crystal, symmetry, case, method, remark, substitution energy [eV]
sphalerite-type cadmium(II) selenide, -, "Cu replacing Cd (Cu_Cd), 1 in 16", PBEsol, -, 1.40
Cd2SSe, P-4m2, "I substituting for S, under +3% of biaxial strain in the (001) plane, 1 in 8", PBE+D3(BJ), doubtful: it includes the strain energy of another functional's geometry, 0.64
NbSi3C4, P3m1, "Ga substituting for Si (site 2 of 3), 1 in 12", PBEsol, -, 1.38
AlAsGa₅P₅, Pm, "Ge replacing Ga (Ge_Ga) (site 1 of 5), 1 in 10", MACE-MPA-0+D3(BJ) (machine-learned potential), -, 1.10